CH$_4$ on an a-HfO$_2$ slab with a surface density of 6.7 F per nm², coverage 0.84 × 10¹⁴ cm⁻², molecular state; r2SCAN+rVV10 (remark: one small patch, and a learned potential made the glass; the surface is metastable, as it has a lower form); shortest bond from adsorbate H to surface Hf 2.72 Å; largest change in C-H bond length on adsorption 0.006 Å